Task: estimate the GGA-PBEsol result for ordered MgSiP0.5Sb0.5As (#5).
Answer: ΔEf -0.24 eV/atom

Q: What does HSE06 hybrid DFT give for LaHfN2 (#166)?
A: The lowest optical phonon frequency at Γ (imaginary shown as negative) is 104.0 cm-1.

Q: What does r2SCAN+SOC give for Cd2Hg4STe5 (#156) (+1.5% [1-100] uniaxial strain)?
A: The cell volume per atom is 33.7 A^3/atom.

Q: What does HSEsol give for ordered Sn0.375Si0.625 (#160)?
A: The cell volume per atom is 24.8 A^3/atom.

Q: What does HSE06 hybrid DFT give for ordered K0.5Na0.5Mg0.25Zn0.75P (#42) (+3% [100] uniaxial strain)?
A: The calculated energy gap is 1.57 eV.

Q: What does r2SCAN+D3(BJ)-ATM give for α-lithia (biaxial ε∥ = +0.8%, (110) plane)?
A: The strain energy per atom is 0.664 meV per atom and the mean biaxial stress (tension positive) is 1.673 GPa.

Q: What does HSE06 hybrid DFT give for strontium orthogermanate (Sr2GeO4) (#139) (biaxial ε∥ = +1.5%, (001) plane)?
A: The calculated energy gap is 4.39 eV.

Task: estimate the PET-MAD-S 1.6 (machine-learned potential) result for BaLa2Cd (#99).
Answer: G_VRH 12.99 GPa, Young's modulus (Voigt–Reuss–Hill average) 33.14 GPa, elastic constant C11 41.43 GPa, elastic constant C12 14.59 GPa, elastic constant C13 19.93 GPa and elastic constant C33 30.67 GPa

Q: What does HSE06 hybrid DFT give for Cs2VI3F (#71) (+3% [010] uniaxial strain)?
A: The largest V–ligand distance in the first coordination shell is 2.138 Å and the average strain perpendicular to the loading direction is -0.557 %.

Q: What does r2SCAN meta-GGA give for Cu2Ga2SeTe3 (C2) (-2.4% biaxial strain in the (001) plane)?
A: The calculated minimum direct band gap is 0.735 eV.

Task: estimate the GGA-PBEsol result for NaGaGeSe2S2 (C2).
Answer: cell volume per atom 25.5 A^3/atom

Task: estimate the rVV10 result for MgSn2GeO4 (#107).
Answer: calculated energy gap 1.74 eV

Task: estimate the GGA-PBEsol result for TaTiGe (I4/mmm).
Answer: B0 179 GPa

Task: estimate the HSE06 hybrid DFT result for In2GaAlP4 (P3m1) (at 2 GPa) (remark: without LO-TO splitting).
Answer: top zone-centre optical mode 455 cm-1

Task: estimate the HSE06 hybrid DFT result for PbSiO4 (#65).
Answer: calculated minimum direct band gap 1.729 eV

Q: What does GGA-PBEsol give for NiCuSn (#139)?
A: The B0 is 139 GPa.

Q: What does DFT-LDA give for Ti2MoSi6 (C222) (remark: doubtful: it includes the strain energy of another functional's geometry)?
A: The ΔEf is -0.65 eV/atom.

Q: What does DFT-LDA give for ScAlIr2 (#123)?
A: The electronic density of states near the Fermi level (within about 0.4 eV) is 0.183 states/eV per atom.

Task: estimate the HSE12s result for TaFe2In (#225).
Answer: lowest optical phonon frequency at Γ (imaginary shown as negative) 161.1 cm-1

Experimentally, GeO2 (phase not stated) has a formation enthalpy of -1.9 eV/atom (298 K).
Q: What does HSE06 hybrid DFT give for germanium oxide (GeO2) (#12) (remark: doubtful: it includes the strain energy of another functional's geometry)?
A: The ΔEf is -1.65 eV/atom.

Task: estimate the HSE06+SOC result for InMnGaF6 (#149) (biaxial ε∥ = +3%, (0001) plane).
Answer: calculated energy gap 4.47 eV

Task: estimate the HSE06+D3 result for germanium(IV) fluoride (GeF4) (#217) (under 2 GPa pressure).
Answer: calculated energy gap 7.92 eV

Q: What does MACE-MPA-0 (machine-learned potential) give for CaZrIr2 (#123) (biaxial ε∥ = -1.5%, (001) plane) (remark: without LO-TO splitting)?
A: The top zone-centre optical mode is 231 cm-1.

Task: estimate the HSE06 hybrid DFT result for Ga5P3Sb2 (I-4m2) (on the lattice of In5P3Sb2).
Answer: calculated energy gap 0.00 eV